Crystal & Space group & Method & Remark & Excess enthalpy over a mechanical mixture of P63/mmc NbS2 and P63/mmc VS2 [meV atom⁻¹] \\
\hline
NbVS4 & C2/m & r²SCAN+D3(BJ) & doubtful: the reference from which the result counts may be unsound & 1.643 \\